Simulation summary

Q: What does DFT (r2SCAN) give for Mg2Rh3Sn2 (R3m)?
A: The C11 is 220 GPa, the C12 is 94.7 GPa, the C13 is 82.2 GPa, the C33 is 208 GPa, the C44 is 51.3 GPa and the C14 is -2.7 GPa.

Q: What does DFT (r2SCAN) give for Al2Au4La3 (C2/m)?
A: The C44 is 24.0 GPa, the C55 is 26.1 GPa, the C66 is 25.3 GPa, the C15 is -5.2 GPa, the C25 is -5.9 GPa and the C35 is -9.4 GPa.

Task: estimate the DFT (r2SCAN) result for YZr4N4 (I4/m).
Answer: C16 12.7 GPa

Q: What does DFT (r2SCAN) give for Ag5SbSe4 (Immm)?
A: The C44 is 9.0 GPa, the C55 is 7.2 GPa and the C66 is 17.4 GPa.

Task: estimate the DFT (r2SCAN) result for TiNbMo6 (Amm2).
Answer: C44 71.5 GPa, C55 137 GPa and C66 73.1 GPa

Q: What does r2SCAN+U give for Cr3O24P6W (P1)?
A: The C44 is 49.5 GPa, the C55 is 48.1 GPa, the C66 is 61.8 GPa, the C14 is -1.8 GPa, the C15 is 1.9 GPa and the C16 is 0.1 GPa.

Task: estimate the DFT (r2SCAN) result for SrAl2Si2O8 (C2/c).
Answer: C11 161 GPa, C12 41.6 GPa, C13 71.0 GPa, C22 196 GPa, C23 53.4 GPa and C33 136 GPa

Task: estimate the r2SCAN+U result for LaMn2O12Sr3W2 (P1).
Answer: C45 1.4 GPa, C46 -2.3 GPa and C56 -1.2 GPa